* CaCu5Si (P4/mmm): r2SCAN density 6.164 g/cm3, average nearest-neighbor distance 2.483 Å, a 4.234 Å, unit cell dimension c 5.800 Å, mean first-shell distance at the Cu site 2.639 Å
* Ni2P2Zr (P-3m1): r2SCAN density 6.282 g/cm3, average nearest-neighbor distance 2.305 Å, a 3.690 Å, unit cell dimension c 6.064 Å, ⟨d_NN⟩ (Zr site, 6-fold coordination) 2.675 Å
* CGeSiSn5 (Pm): PBEsol density 5.638 g/cm3, average nearest-neighbor distance 2.345 Å, a 7.192 Å, lattice parameter b 4.160 Å, unit cell dimension c 7.374 Å, conventional unit cell angle β 109.5 degrees
* MgCuAs (P63/mmc): PBEsol density 5.363 g/cm3, average nearest-neighbor distance 2.540 Å, a 4.058 Å, unit cell dimension c 7.068 Å, ⟨d_NN⟩ (Mg site, 12-fold coordination) 2.935 Å
* C6MoRuSi4 (P3m1): r2SCAN density 4.777 g/cm3, average nearest-neighbor distance 1.904 Å, a 3.099 Å, unit cell dimension c 15.94 Å, ⟨d_NN⟩ (Ru site, 4-fold coordination) 1.986 Å
* Zr4InSnN2 (P-6m2): r2SCAN density 7.485 g/cm3, average nearest-neighbor distance 2.479 Å, a 3.293 Å, unit cell dimension c 14.80 Å, ⟨d_NN⟩ (Sn site, 6-fold coordination) 3.064 Å
* InPt10Sn (C2/m): r2SCAN density 18.96 g/cm3, average nearest-neighbor distance 2.802 Å, a 9.299 Å, lattice parameter b 8.562 Å, unit cell dimension c 4.889 Å, conventional unit cell angle β 100.6 degrees
* Ag2LiO6Pd3 (P2/m): r2SCAN density 6.995 g/cm3, average nearest-neighbor distance 2.016 Å, a 4.327 Å, lattice parameter b 5.413 Å, unit cell dimension c 6.755 Å, conventional unit cell angle β 106.8 degrees
* BiIn6Sb2SeTe2 (C2/m): r2SCAN density 7.129 g/cm3, average nearest-neighbor distance 2.990 Å, a 13.56 Å, lattice parameter b 6.152 Å, unit cell dimension c 8.664 Å, conventional unit cell angle β 108.0 degrees
* Pb2CdSSe2 (I4mm): HSE06 density 7.462 g/cm3, average nearest-neighbor distance 2.781 Å, a 4.247 Å, unit cell dimension c 17.69 Å, ⟨d_NN⟩ (Cd site, 6-fold coordination) 2.904 Å
* LaAu4Pd (F-43m): r2SCAN density 14.31 g/cm3, average nearest-neighbor distance 2.914 Å, a 7.828 Å, ⟨d_NN⟩ (Au site, 6-fold coordination) 2.767 Å
* AsP9Sb2 (P1): rVV10 density 3.684 g/cm3, average nearest-neighbor distance 2.352 Å, a 5.756 Å, lattice parameter b 6.796 Å, unit cell dimension c 7.246 Å, average distance from As to its 3 nearest neighbors 2.458 Å
* CdPb3S6Sn2 (Amm2): r2SCAN density 6.373 g/cm3, average nearest-neighbor distance 2.752 Å, a 5.871 Å, lattice parameter b 5.879 Å, unit cell dimension c 17.57 Å, ⟨d_NN⟩ (S site, 6-fold coordination) 2.937 Å
* AlIn3N2P2 (Pmm2): r2SCAN density 5.134 g/cm3, average nearest-neighbor distance 2.249 Å, a 3.730 Å, lattice parameter b 3.843 Å, unit cell dimension c 10.41 Å, ⟨d_NN⟩ (N site, 4-fold coordination) 2.170 Å
* GaLaSi (P-6m2): r2SCAN density 5.829 g/cm3
* AgAl2BaGe (I4mm): r2SCAN density 5.413 g/cm3, average nearest-neighbor distance 2.792 Å, a 4.402 Å, unit cell dimension c 11.77 Å, ⟨d_NN⟩ (Al site, 4-fold coordination) 2.673 Å